Ni$_{3}$Bi$_{4}$ (C2/m), +2% biaxial strain parallel to (001) / DFT-PBE / longest distance from Bi to its first shell of neighbours 2.868 Å / strain normal to the (001) plane -2.331 %
monoclinic BaBiO$_{3}$ (C2/m), +0.5% biaxial strain parallel to (001) / DFT-r2SCAN / longest distance from Bi to its first shell of neighbours 2.309 Å / strain normal to the (001) plane -0.477 %